Relaxed structures from a DFT study of these cases:
- a 2-atom Co cluster on α-cristobalite SiO2(101) with 4.9 NH2 per nm²
- a single Co adatom on α-cristobalite SiO2(101) with 4.9 NH2 per nm²
- a 3-atom Co cluster on α-cristobalite SiO2(101) with 4.9 NH2 per nm²
- a 4-atom Co cluster on α-cristobalite SiO2(101) with 4.9 NH2 per nm²
- a 5-atom Co cluster on α-cristobalite SiO2(101) with 4.9 NH2 per nm²
- a 6-atom Co cluster on α-cristobalite SiO2(101) with 4.9 NH2 per nm²

They can include metastable forms and reference structures, such as a clean host or a free molecule. Learned potentials proposed many of the starting structures, and made any amorphous part.

A slab (Co4H24N8O56Si32, net moment 8 μB), relaxed in r2SCAN+rVV10 with the first 40 atoms held:
124
Lattice="12.8567 0 0 -2.0524 12.6918 0 0 0 27.6" pbc="T T F"
H 7.08 2.814 2
H 3.353 5.987 2
H -0.375 9.16 2
H 8.755 12.333 2
H 1.73 0.184 2.474
H 10.859 3.357 2.474
H 7.132 6.53 2.474
H 3.405 9.703 2.474
O 5.86 1.102 3.332
O 2.133 4.275 3.332
O 11.262 7.448 3.332
O 7.535 10.621 3.332
Si 6.589 2.542 3.355
Si 2.862 5.715 3.355
Si -0.866 8.888 3.355
Si 8.264 12.061 3.355
Si 2.254 0.294 3.843
O 9.267 0.518 3.774
Si 11.383 3.467 3.843
O 5.539 3.691 3.774
Si 7.656 6.64 3.843
O 1.812 6.864 3.774
Si 3.929 9.813 3.843
O 10.941 10.037 3.774
O 0 2.816 3.898
O 9.129 5.989 3.898
O 5.402 9.162 3.898
O 1.675 12.335 3.898
Si 5.232 0.017 4.345
O 2.383 1.84 4.29
Si 1.505 3.19 4.345
O 11.512 5.013 4.29
Si 10.634 6.363 4.345
O 7.785 8.186 4.29
Si 6.907 9.536 4.345
O 4.058 11.359 4.29
O 7.806 2.578 4.414
O 4.078 5.75 4.414
O 0.351 8.923 4.414
O 9.48 12.096 4.414
Si 9.106 1.722 4.846
Si 5.374 4.893 4.845
Si 10.778 11.238 4.847
O 10.409 2.676 4.866
O 6.681 5.843 4.866
Si 1.65 8.063 4.855
O 2.954 9.019 4.865
O -0.774 12.193 4.866
O 1.534 3.854 5.81
O 10.653 6.983 5.837
O 6.984 10.159 5.831
O 5.238 0.629 5.851
O 8.912 1.148 6.34
O 5.149 4.305 6.331
O 10.57 10.648 6.333
O 1.467 7.481 6.352
Si 4.683 0.354 7.343
O 0.208 2.182 7.32
Si 0.952 3.613 7.287
Si 10.081 6.738 7.322
O 5.632 8.452 7.282
Si 6.363 9.89 7.29
O 9.303 5.325 7.369
O 1.86 11.634 7.362
O 5.316 11.077 7.61
O -0.087 4.785 7.664
O 9.061 7.93 7.712
Si 9.516 1.311 7.831
O 3.674 1.542 7.789
Si 5.773 4.483 7.813
Si -1.711 10.834 7.833
O 10.992 0.677 7.927
O 7.229 3.8 7.87
Si 2.027 7.665 7.863
O 3.504 7.023 8.008
O -0.264 10.135 7.963
O 5.919 6.039 8.22
O -1.554 12.39 8.228
O 9.613 2.856 8.292
O 2.192 3.666 8.322
O 2.131 9.215 8.284
O 5.896 0.345 8.421
Si 12.51 1.069 8.359
Si 8.719 4.202 8.382
O 11.283 6.783 8.4
Si 5.036 7.395 8.36
O 7.522 9.944 8.426
Si 1.234 10.569 8.419
O 8.535 0.486 8.816
Si 3.474 2.797 8.781
O 4.77 3.745 8.848
Si -0.267 5.916 8.82
Si 8.851 9.095 8.812
O 10.114 10.108 8.845
Si 5.193 12.221 8.752
O 1.042 6.867 8.874
N -0.123 1.687 9.929
N 5.142 8.094 9.919
N 8.813 4.794 9.982
N 1.192 11.256 9.958
H -0.336 2.664 10.104
H 8.292 5.648 10.151
H 4.741 10.473 10.249
N -0.498 5.185 10.341
H 6.082 8.106 10.307
N 8.568 8.362 10.335
N 5.153 11.41 10.305
H 2.357 1.564 10.383
N 3.132 2.233 10.402
H 1.964 11.762 10.394
H 11.394 5.017 10.607
H 4.505 7.733 10.617
H 9.275 7.693 10.618
H 6.111 11.277 10.631
H 12.461 1.124 10.722
H 8.543 4.12 10.694
H 0.655 10.813 10.689
H 2.793 3.012 10.969
H 0.035 5.522 11.127
H 8.41 8.987 11.115
Co 4.571 1.5 11.577
Co 4.267 12.536 11.674
Co 6.557 1.906 12.442
Co 4.769 0.066 13.213

A slab (Co4H24N8O56Si32, net moment 6 μB), relaxed in r2SCAN+rVV10 with the first 40 atoms held:
124
Lattice="12.8567 0 0 -2.0524 12.6918 0 0 0 27.6" pbc="T T F"
H 7.08 2.814 2
H 3.353 5.987 2
H -0.375 9.16 2
H 8.755 12.333 2
H 1.73 0.184 2.474
H 10.859 3.357 2.474
H 7.132 6.53 2.474
H 3.405 9.703 2.474
O 5.86 1.102 3.332
O 2.133 4.275 3.332
O 11.262 7.448 3.332
O 7.535 10.621 3.332
Si 6.589 2.542 3.355
Si 2.862 5.715 3.355
Si -0.866 8.888 3.355
Si 8.264 12.061 3.355
Si 2.254 0.294 3.843
O 9.267 0.518 3.774
Si 11.383 3.467 3.843
O 5.539 3.691 3.774
Si 7.656 6.64 3.843
O 1.812 6.864 3.774
Si 3.929 9.813 3.843
O 10.941 10.037 3.774
O 0 2.816 3.898
O 9.129 5.989 3.898
O 5.402 9.162 3.898
O 1.675 12.335 3.898
Si 5.232 0.017 4.345
O 2.383 1.84 4.29
Si 1.505 3.19 4.345
O 11.512 5.013 4.29
Si 10.634 6.363 4.345
O 7.785 8.186 4.29
Si 6.907 9.536 4.345
O 4.058 11.359 4.29
O 7.806 2.578 4.414
O 4.078 5.75 4.414
O 0.351 8.923 4.414
O 9.48 12.096 4.414
Si 9.101 1.723 4.839
Si 5.381 4.892 4.847
Si 10.777 11.235 4.845
O 10.41 2.67 4.87
O 6.681 5.853 4.861
Si 1.652 8.064 4.854
O 2.954 9.021 4.866
O -0.779 12.195 4.871
O 5.208 0.678 5.828
O 1.475 3.802 5.836
O 10.695 7.031 5.808
O 6.972 10.172 5.823
O 8.876 1.137 6.328
O 5.229 4.295 6.329
O 10.583 10.615 6.329
O 1.5 7.49 6.365
O 9.709 5.143 7.318
Si 10.289 6.648 7.313
O 5.807 8.338 7.29
Si 6.5 9.795 7.315
O 2.046 11.549 7.293
Si 4.779 0.332 7.354
Si 1.218 3.5 7.402
O 0.511 2.038 7.536
O 11.107 0.624 7.626
O 7.467 3.845 7.713
Si 9.594 1.193 7.766
Si 5.934 4.373 7.782
Si 2.179 7.608 7.831
O 9.156 7.676 7.827
O -0.092 10.082 7.769
Si -1.59 10.67 7.79
O 5.422 10.882 7.806
O 0.107 4.569 7.944
O 3.651 6.952 7.861
O 3.714 1.343 8.01
O 2.641 3.642 8.15
O 6.12 0.341 8.263
Si 12.559 0.882 8.289
Si 8.94 4.127 8.314
O 5.992 5.904 8.315
O 11.591 6.775 8.256
O 2.272 9.137 8.344
O 7.771 9.834 8.311
Si 1.389 10.494 8.315
O -1.502 12.206 8.309
O 9.713 2.695 8.364
Si 5.172 7.291 8.351
O 8.742 0.295 8.809
O 5.133 3.455 8.802
Si 9.007 8.933 8.843
O 10.365 9.825 8.836
Si 5.293 12.145 8.813
Si -0.071 5.869 8.882
O 1.272 6.776 8.897
Si 3.754 2.589 9.125
Co 2.687 4.675 9.942
N 9.053 4.792 9.889
N 5.328 7.959 9.914
N 1.402 11.166 9.893
N 12.312 1.268 9.989
H 8.811 5.773 9.997
H 5.07 8.932 10.043
H 0.822 11.99 10.018
H 11.527 1.896 10.16
N 8.731 8.352 10.42
N 5.005 11.613 10.402
N -0.578 5.566 10.544
H 12.178 0.433 10.552
N 4.506 1.719 10.616
Co 0.999 2.315 10.64
H 8.632 4.27 10.646
H 11.349 5.135 10.552
H 7.754 8.183 10.641
H 4.415 0.712 10.681
H 4.953 7.403 10.674
H 1.233 10.528 10.659
H 4.044 11.517 10.699
H 5.473 1.977 10.783
H -0.681 6.452 11.039
Co 3.039 2.863 11.182
Co 0.949 4.415 11.187
H 9.193 8.807 11.191
H 5.602 11.902 11.159

A slab (Co4H24N8O56Si32, net moment 8 μB), relaxed in r2SCAN+rVV10 with the first 40 atoms held:
124
Lattice="12.8567 0 0 -2.0524 12.6918 0 0 0 27.6" pbc="T T F"
H 7.08 2.814 2
H 3.353 5.987 2
H -0.375 9.16 2
H 8.755 12.333 2
H 1.73 0.184 2.474
H 10.859 3.357 2.474
H 7.132 6.53 2.474
H 3.405 9.703 2.474
O 5.86 1.102 3.332
O 2.133 4.275 3.332
O 11.262 7.448 3.332
O 7.535 10.621 3.332
Si 6.589 2.542 3.355
Si 2.862 5.715 3.355
Si -0.866 8.888 3.355
Si 8.264 12.061 3.355
Si 2.254 0.294 3.843
O 9.267 0.518 3.774
Si 11.383 3.467 3.843
O 5.539 3.691 3.774
Si 7.656 6.64 3.843
O 1.812 6.864 3.774
Si 3.929 9.813 3.843
O 10.941 10.037 3.774
O 0 2.816 3.898
O 9.129 5.989 3.898
O 5.402 9.162 3.898
O 1.675 12.335 3.898
Si 5.232 0.017 4.345
O 2.383 1.84 4.29
Si 1.505 3.19 4.345
O 11.512 5.013 4.29
Si 10.634 6.363 4.345
O 7.785 8.186 4.29
Si 6.907 9.536 4.345
O 4.058 11.359 4.29
O 7.806 2.578 4.414
O 4.078 5.75 4.414
O 0.351 8.923 4.414
O 9.48 12.096 4.414
Si 9.104 1.72 4.847
Si 1.649 8.066 4.842
Si 10.782 11.237 4.834
O 10.409 2.673 4.867
Si 5.376 4.892 4.852
O 6.681 5.846 4.867
O 2.954 9.019 4.865
O -0.778 12.2 4.862
O 5.298 0.638 5.834
O 10.612 7.018 5.819
O 6.965 10.161 5.837
O 1.489 3.793 5.859
O 8.91 1.133 6.34
O 5.179 4.313 6.348
O 1.452 7.462 6.323
O 10.614 10.573 6.284
Si 4.734 0.32 7.308
O 9.456 5.206 7.315
Si 10.139 6.672 7.319
O 5.733 8.382 7.294
Si 6.432 9.835 7.323
O 1.967 11.567 7.291
O 0.247 2.1 7.434
Si 1.013 3.521 7.384
O 3.665 1.457 7.71
Si 9.511 1.23 7.835
O 7.303 3.777 7.841
Si 5.815 4.406 7.832
O 3.618 6.922 7.765
Si 2.148 7.581 7.775
O -0.109 10.111 7.821
Si -1.588 10.741 7.752
O 5.364 10.958 7.77
O 10.983 0.571 7.911
O -0.007 4.651 7.925
O 9.045 7.733 7.867
O -1.48 12.318 8.074
O 2.297 9.126 8.229
Si 12.501 0.913 8.346
O 9.645 2.761 8.344
Si 8.803 4.144 8.348
O 11.425 6.773 8.276
Si 5.09 7.315 8.33
Si 1.385 10.456 8.322
O 5.935 0.351 8.394
O 2.273 3.52 8.398
O 5.942 5.937 8.352
O 7.636 9.88 8.405
O 10.269 9.928 8.709
O 8.535 0.422 8.833
Si 3.557 2.623 8.834
O 4.871 3.573 8.848
O 1.228 6.782 8.824
Si 8.941 9.031 8.834
Si 5.168 12.166 8.832
Si -0.165 5.973 8.863
N 8.913 4.805 9.922
N 5.144 8 9.89
N 12.538 1.289 10.047
H 4.718 8.913 10.005
N 1.54 11.025 9.961
H 8.419 5.677 10.067
H 1.551 12.037 10.078
H 0.327 2.026 10.319
H 11.629 1.513 10.442
N 3.413 1.906 10.364
H 2.397 10.658 10.375
N 4.851 11.507 10.379
N -0.506 5.774 10.539
N 8.822 8.675 10.517
H 2.655 1.266 10.598
H 8.718 4.184 10.695
H 4.886 7.413 10.672
H 11.435 5.39 10.75
H 9.363 7.879 10.858
H 7.898 8.695 10.934
H 5.642 11.09 10.854
H 4.379 12.123 11.029
H 0.197 5.345 11.129
Co -0.633 8.029 11.141
Co -0.072 10.379 11.089
Co -1.658 12.153 11.083
H 3.751 2.374 11.191
Co 10.613 9.793 11.18

A slab (Co4H24N8O56Si32, net moment 8 μB), relaxed in r2SCAN+rVV10 with the first 40 atoms held:
124
Lattice="12.8567 0 0 -2.0524 12.6918 0 0 0 27.6" pbc="T T F"
H 7.08 2.814 2
H 3.353 5.987 2
H -0.375 9.16 2
H 8.755 12.333 2
H 1.73 0.184 2.474
H 10.859 3.357 2.474
H 7.132 6.53 2.474
H 3.405 9.703 2.474
O 5.86 1.102 3.332
O 2.133 4.275 3.332
O 11.262 7.448 3.332
O 7.535 10.621 3.332
Si 6.589 2.542 3.355
Si 2.862 5.715 3.355
Si -0.866 8.888 3.355
Si 8.264 12.061 3.355
Si 2.254 0.294 3.843
O 9.267 0.518 3.774
Si 11.383 3.467 3.843
O 5.539 3.691 3.774
Si 7.656 6.64 3.843
O 1.812 6.864 3.774
Si 3.929 9.813 3.843
O 10.941 10.037 3.774
O 0 2.816 3.898
O 9.129 5.989 3.898
O 5.402 9.162 3.898
O 1.675 12.335 3.898
Si 5.232 0.017 4.345
O 2.383 1.84 4.29
Si 1.505 3.19 4.345
O 11.512 5.013 4.29
Si 10.634 6.363 4.345
O 7.785 8.186 4.29
Si 6.907 9.536 4.345
O 4.058 11.359 4.29
O 7.806 2.578 4.414
O 4.078 5.75 4.414
O 0.351 8.923 4.414
O 9.48 12.096 4.414
Si 9.102 1.722 4.846
Si 5.376 4.894 4.839
Si 1.65 8.065 4.848
O 10.409 2.672 4.866
O 6.682 5.845 4.867
O 2.954 9.018 4.864
Si 10.781 11.238 4.858
O -0.774 12.195 4.865
O 5.276 0.656 5.823
O 1.531 3.806 5.842
O 10.697 6.992 5.828
O 6.899 10.146 5.844
O 8.873 1.161 6.338
O 5.154 4.295 6.317
O 1.447 7.472 6.334
O 10.616 10.672 6.366
Si 4.708 0.335 7.293
O 0.201 2.094 7.318
Si 0.955 3.52 7.319
O 9.357 5.281 7.284
Si 10.092 6.724 7.294
Si 6.344 9.88 7.34
O 1.972 11.564 7.275
O 5.57 8.462 7.37
O 9.04 7.89 7.644
O 3.603 1.46 7.672
Si 9.48 1.288 7.83
O 7.257 3.802 7.839
Si 5.777 4.44 7.798
O -0.075 4.683 7.75
Si 2.042 7.615 7.832
O 5.326 11.051 7.783
O 10.949 0.629 7.865
O 3.507 6.948 7.93
Si -1.691 10.808 7.886
O -0.199 10.21 8.034
O 5.905 5.98 8.249
O 9.641 2.843 8.29
Si 8.749 4.186 8.308
O 2.175 9.162 8.275
O 5.896 0.444 8.376
Si 12.436 1.03 8.376
O 2.166 3.542 8.403
O 11.276 6.752 8.399
Si 5.019 7.331 8.397
O 7.578 9.905 8.384
Si 1.345 10.553 8.381
O -1.621 12.348 8.376
Si 3.471 2.658 8.739
O 8.502 0.511 8.836
O 4.792 3.596 8.768
Si -0.277 5.886 8.817
O 1.029 6.841 8.828
Si 8.867 9.021 8.803
Si 5.13 12.263 8.848
O 10.189 9.959 8.861
N 12.523 1.727 9.931
N 8.787 4.847 9.932
N 1.495 11.299 9.914
H 8.653 5.864 9.97
N 5.218 7.847 10.006
H 12.024 2.601 10.056
N 8.63 8.257 10.307
H 4.652 8.617 10.337
H 2.452 11.332 10.267
H 3.494 1.007 10.387
N 3.429 2.027 10.359
H 9.689 4.66 10.376
N -0.612 5.204 10.354
N 4.756 11.641 10.393
H 7.662 8.109 10.577
H 0.885 10.957 10.644
H 12.329 1.123 10.718
H 5.239 7.099 10.7
H 0.142 4.67 10.768
H 5.439 11.008 10.79
H 2.62 2.295 10.909
Co 5.138 2.923 11.126
Co 7.344 4.099 11.124
H 11.904 5.852 11.052
H 9.179 8.544 11.102
H 4.586 12.391 11.069
Co 6.902 2.23 12.238
Co 5.638 4.607 12.457

A slab (Co4H24N8O56Si32, net moment 8 μB), relaxed in r2SCAN+rVV10 with the first 40 atoms held:
124
Lattice="12.8567 0 0 -2.0524 12.6918 0 0 0 27.6" pbc="T T F"
H 7.08 2.814 2
H 3.353 5.987 2
H -0.375 9.16 2
H 8.755 12.333 2
H 1.73 0.184 2.474
H 10.859 3.357 2.474
H 7.132 6.53 2.474
H 3.405 9.703 2.474
O 5.86 1.102 3.332
O 2.133 4.275 3.332
O 11.262 7.448 3.332
O 7.535 10.621 3.332
Si 6.589 2.542 3.355
Si 2.862 5.715 3.355
Si -0.866 8.888 3.355
Si 8.264 12.061 3.355
Si 2.254 0.294 3.843
O 9.267 0.518 3.774
Si 11.383 3.467 3.843
O 5.539 3.691 3.774
Si 7.656 6.64 3.843
O 1.812 6.864 3.774
Si 3.929 9.813 3.843
O 10.941 10.037 3.774
O 0 2.816 3.898
O 9.129 5.989 3.898
O 5.402 9.162 3.898
O 1.675 12.335 3.898
Si 5.232 0.017 4.345
O 2.383 1.84 4.29
Si 1.505 3.19 4.345
O 11.512 5.013 4.29
Si 10.634 6.363 4.345
O 7.785 8.186 4.29
Si 6.907 9.536 4.345
O 4.058 11.359 4.29
O 7.806 2.578 4.414
O 4.078 5.75 4.414
O 0.351 8.923 4.414
O 9.48 12.096 4.414
Si 9.104 1.722 4.834
Si 5.379 4.894 4.848
O 10.408 2.673 4.867
O 6.68 5.851 4.864
Si 1.647 8.066 4.851
O 2.954 9.017 4.866
Si 10.78 11.238 4.855
O -0.772 12.191 4.864
O 5.266 0.649 5.826
O 1.546 3.787 5.848
O 10.677 7.006 5.821
O 6.898 10.16 5.841
O 8.88 1.12 6.311
O 5.205 4.314 6.341
O 1.427 7.498 6.346
O 10.598 10.669 6.357
Si 4.67 0.382 7.295
O 0.224 2.063 7.325
Si 0.963 3.498 7.327
O 9.341 5.31 7.294
Si 10.097 6.743 7.299
O 5.567 8.467 7.347
Si 6.351 9.878 7.332
O 1.896 11.628 7.319
O 3.636 1.55 7.68
O -0.089 4.671 7.691
O 9.055 7.913 7.673
Si 9.52 1.29 7.78
Si 5.768 4.46 7.85
Si 2.009 7.617 7.85
O 5.313 11.037 7.794
O 10.972 0.612 7.858
O 3.484 6.963 7.912
Si -1.672 10.803 7.863
O 7.258 3.843 7.969
O -0.196 10.159 7.966
O 9.682 2.85 8.176
Si 8.789 4.187 8.321
O 5.881 6.01 8.306
O 2.153 9.159 8.334
O -1.549 12.348 8.33
O 5.886 0.437 8.363
Si 12.456 1.002 8.384
O 2.138 3.533 8.441
O 11.31 6.766 8.365
Si 4.989 7.356 8.376
O 7.571 9.914 8.386
Si 1.322 10.553 8.391
O 8.524 0.527 8.794
Si 3.47 2.692 8.832
O 4.767 3.66 8.815
Si -0.281 5.842 8.794
O 1.018 6.818 8.848
Si 8.878 9.054 8.819
Si 5.147 12.305 8.781
O 10.195 9.998 8.86
N 1.55 11.232 9.942
N 12.425 1.643 9.969
N 9.002 4.736 9.966
N 5.127 7.964 9.971
H 1.306 12.212 10.074
H 10.006 4.846 10.178
H 8.559 5.633 10.17
H 4.542 8.761 10.191
N -0.65 5.079 10.271
N 8.627 8.35 10.346
H 11.512 1.826 10.383
N 3.302 1.97 10.366
H -0.353 4.114 10.376
N 4.922 11.91 10.465
H 7.663 8.267 10.644
H 0.124 1.146 10.653
H 5.037 7.279 10.711
H 1.241 10.7 10.744
H 3.958 11.659 10.684
H 4.154 1.957 10.928
H 2.531 2.29 10.935
H 5.552 11.213 10.854
H -0.571 5.571 11.148
H 9.224 8.606 11.116
Co 8.347 3.313 11.226
Co 7.53 0.955 11.405
Co 6.575 2.666 12.388
Co 9.133 1.811 12.658

A slab (Co4H24N8O56Si32, net moment 8 μB), relaxed in r2SCAN+rVV10 with the first 40 atoms held:
124
Lattice="12.8567 0 0 -2.0524 12.6918 0 0 0 27.6" pbc="T T F"
H 7.08 2.814 2
H 3.353 5.987 2
H -0.375 9.16 2
H 8.755 12.333 2
H 1.73 0.184 2.474
H 10.859 3.357 2.474
H 7.132 6.53 2.474
H 3.405 9.703 2.474
O 5.86 1.102 3.332
O 2.133 4.275 3.332
O 11.262 7.448 3.332
O 7.535 10.621 3.332
Si 6.589 2.542 3.355
Si 2.862 5.715 3.355
Si -0.866 8.888 3.355
Si 8.264 12.061 3.355
Si 2.254 0.294 3.843
O 9.267 0.518 3.774
Si 11.383 3.467 3.843
O 5.539 3.691 3.774
Si 7.656 6.64 3.843
O 1.812 6.864 3.774
Si 3.929 9.813 3.843
O 10.941 10.037 3.774
O 0 2.816 3.898
O 9.129 5.989 3.898
O 5.402 9.162 3.898
O 1.675 12.335 3.898
Si 5.232 0.017 4.345
O 2.383 1.84 4.29
Si 1.505 3.19 4.345
O 11.512 5.013 4.29
Si 10.634 6.363 4.345
O 7.785 8.186 4.29
Si 6.907 9.536 4.345
O 4.058 11.359 4.29
O 7.806 2.578 4.414
O 4.078 5.75 4.414
O 0.351 8.923 4.414
O 9.48 12.096 4.414
Si 9.105 1.724 4.837
Si 1.652 8.059 4.843
O 10.412 2.671 4.867
Si 5.377 4.897 4.862
O 6.689 5.837 4.858
O 2.942 9.03 4.86
Si 10.774 11.238 4.852
O -0.773 12.187 4.87
O 1.523 3.808 5.838
O 10.689 7.006 5.827
O 6.975 10.22 5.799
O 5.244 0.573 5.872
O 8.876 1.16 6.33
O 1.459 7.402 6.297
O 5.194 4.357 6.375
O 10.541 10.682 6.358
O 5.552 8.498 7.149
Si 6.299 9.911 7.227
Si 0.951 3.582 7.324
O 9.351 5.286 7.263
Si 10.07 6.729 7.285
Si 4.635 0.441 7.359
O 0.195 2.148 7.372
O 1.665 11.808 7.498
O 8.995 7.889 7.63
O 5.312 11.157 7.573
O 3.74 1.739 7.668
O -0.083 4.763 7.71
Si 9.467 1.353 7.816
Si 2.054 7.668 7.784
O 10.929 0.688 7.926
Si 5.731 4.648 7.883
Si 11.046 10.812 7.885
O 3.519 7.067 7.963
O 2.099 9.278 7.988
O -0.352 10.141 8.037
O 7.19 3.948 8.063
O 9.583 2.898 8.262
O 5.873 6.191 8.273
O 7.492 9.974 8.341
Si 12.434 1.065 8.402
O 2.139 3.64 8.413
Si 8.733 4.279 8.374
O 11.233 6.784 8.415
Si 1.181 10.533 8.356
O -1.667 12.351 8.373
O 5.816 0.35 8.482
Si 5.005 7.629 8.502
Si 8.739 9.035 8.733
Si 5.153 12.26 8.735
O 8.46 0.579 8.821
Si 3.492 2.847 8.833
Si -0.27 5.964 8.785
O 0.987 6.976 8.792
O 4.741 3.867 8.916
O 10.035 10.008 8.874
N 8.906 5.004 9.922
N 12.575 1.712 9.979
Co 4.88 9.39 10.048
H 12.184 2.637 10.117
N 1.312 10.854 10.08
H 8.821 7.256 10.217
N 8.384 8.185 10.225
N 3.286 2.09 10.349
N -0.517 5.255 10.335
N 5.119 11.446 10.284
H 1.627 11.8 10.29
H 9.817 4.883 10.355
Co 6.364 7.674 10.546
H 2.327 1.893 10.607
H 8.171 4.82 10.593
H 0.42 10.74 10.555
H 12.299 1.118 10.748
H 0.294 4.737 10.657
H 5.984 11.556 10.804
Co 2.711 9.452 10.938
H 4.356 11.692 10.907
H 3.795 2.462 11.136
H 5.349 5.33 11.069
H -0.737 5.925 11.063
H 8.661 8.668 11.074
Co 4.145 7.6 11.196
N 5.475 6.211 11.563
H 5.722 6 12.523

A slab (Co4H24N8O56Si32, net moment 6 μB), relaxed in PBEsol with the first 40 atoms held:
124
Lattice="12.8567 0 0 -2.0524 12.6918 0 0 0 27.6" pbc="T T F"
H 7.08 2.814 2
H 3.353 5.987 2
H -0.375 9.16 2
H 8.755 12.333 2
H 1.73 0.184 2.474
H 10.859 3.357 2.474
H 7.132 6.53 2.474
H 3.405 9.703 2.474
O 5.86 1.102 3.332
O 2.133 4.275 3.332
O 11.262 7.448 3.332
O 7.535 10.621 3.332
Si 6.589 2.542 3.355
Si 2.862 5.715 3.355
Si -0.866 8.888 3.355
Si 8.264 12.061 3.355
Si 2.254 0.294 3.843
O 9.267 0.518 3.774
Si 11.383 3.467 3.843
O 5.539 3.691 3.774
Si 7.656 6.64 3.843
O 1.812 6.864 3.774
Si 3.929 9.813 3.843
O 10.941 10.037 3.774
O 0 2.816 3.898
O 9.129 5.989 3.898
O 5.402 9.162 3.898
O 1.675 12.335 3.898
Si 5.232 0.017 4.345
O 2.383 1.84 4.29
Si 1.505 3.19 4.345
O 11.512 5.013 4.29
Si 10.634 6.363 4.345
O 7.785 8.186 4.29
Si 6.907 9.536 4.345
O 4.058 11.359 4.29
O 7.806 2.578 4.414
O 4.078 5.75 4.414
O 0.351 8.923 4.414
O 9.48 12.096 4.414
Si 9.103 1.722 4.853
O 10.417 2.669 4.887
Si 5.385 4.892 4.861
O 6.687 5.855 4.878
Si 1.654 8.063 4.868
O 2.96 9.022 4.882
Si 10.779 11.233 4.862
O -0.772 12.194 4.887
O 5.201 0.664 5.844
O 1.464 3.801 5.845
O 10.711 7.021 5.819
O 6.98 10.175 5.829
O 8.858 1.157 6.357
O 5.24 4.305 6.359
O 1.495 7.502 6.391
O 10.577 10.633 6.363
O 9.72 5.125 7.343
Si 10.311 6.635 7.333
O 5.798 8.342 7.308
Si 6.497 9.8 7.324
O 2.027 11.55 7.347
Si 4.764 0.337 7.38
Si 1.191 3.483 7.413
O 0.509 2.002 7.516
O 11.087 0.623 7.649
Si 9.574 1.202 7.805
O 7.464 3.859 7.797
Si 5.928 4.397 7.83
O 9.16 7.666 7.826
O -0.116 10.091 7.835
Si -1.621 10.678 7.845
O 5.411 10.898 7.796
O 3.645 6.971 7.904
Si 2.162 7.612 7.872
O 3.697 1.366 8.025
O 0.061 4.54 7.955
O 2.637 3.666 8.141
O 6.103 0.36 8.305
Si 12.533 0.897 8.338
O 11.609 6.766 8.289
O 7.764 9.84 8.334
O 9.707 2.696 8.444
Si 8.95 4.145 8.381
O 5.992 5.928 8.375
Si 5.165 7.318 8.401
O 2.244 9.137 8.422
Si 1.365 10.504 8.387
O -1.54 12.207 8.409
Si 5.276 12.138 8.837
O 8.724 0.299 8.858
O 5.12 3.478 8.859
Si -0.073 5.824 8.945
O 1.275 6.746 8.941
Si 8.986 8.906 8.865
O 10.343 9.81 8.893
Si 3.722 2.624 9.133
Co 2.481 4.659 9.915
N 12.235 1.344 10.019
N 9.108 4.837 9.951
H 8.871 5.835 10.044
N 5.346 8.003 9.963
N 1.388 11.181 9.973
H 11.422 1.967 10.13
H 5.105 8.995 10.079
H 0.749 11.975 10.099
N 8.654 8.27 10.421
N 4.961 11.547 10.412
H 12.104 0.524 10.624
Co 0.881 2.402 10.627
H 11.231 5.159 10.566
N -0.668 5.569 10.599
H 7.644 8.126 10.57
H 4.282 0.743 10.72
N 4.374 1.762 10.665
H 8.673 4.328 10.721
H 4.938 7.458 10.727
H 1.235 10.517 10.733
H 3.973 11.493 10.671
H 5.338 2.033 10.881
H -0.762 6.475 11.082
Co 2.908 2.908 11.161
Co 0.829 4.441 11.199
H 9.061 8.744 11.225
H 5.53 11.866 11.192
